hexagonal W$_3$Ta$_2$C$_5$ in P$\bar{6}$m2; PBEsol; lowest optical phonon at the zone centre (negative if imaginary) 80.68 cm⁻¹; resistivity from phonons at 300 K (in the basal plane) 19.66 μΩ cm; resistivity from phonons at 300 K (along c) 103.4 μΩ cm; electron-phonon coupling constant λ 0.455; electrons' mean free path at 300 K 4.842 nm
tetragonal In$_3$Ga$_2$Al$_2$P$_7$ in I$\bar{4}$m2; r2SCAN; lowest optical phonon at the zone centre (negative if imaginary) 51.13 cm⁻¹
orthorhombic Pd$_3$Sn in Pmmn; r2SCAN; lowest optical phonon at the zone centre (negative if imaginary) 63.52 cm⁻¹
hexagonal TaNi$_5$ in P$\bar{6}$2m, -3% uniaxial strain along [0001]; EAM (force field); lowest optical phonon at the zone centre (negative if imaginary) 143.1 cm⁻¹
orthorhombic Sc$_3$As$_2$S in Immm; r2SCAN; lowest optical phonon at the zone centre (negative if imaginary) 122.3 cm⁻¹
trigonal SrCd$_2$F$_6$ in P$\bar{3}$1m; PET-MAD-S 1.6+D3(BJ) (machine-learned potential); lowest optical phonon at the zone centre (negative if imaginary) 42.94 cm⁻¹
monoclinic Rb$_3$BAs$_2$ in C2/c, at 1.5 GPa; PBEsol; lowest optical phonon at the zone centre (negative if imaginary) 46.01 cm⁻¹
InGa2AlSb4 in P3m1; LDA; lowest optical phonon at the zone centre (negative if imaginary) 31.45 cm⁻¹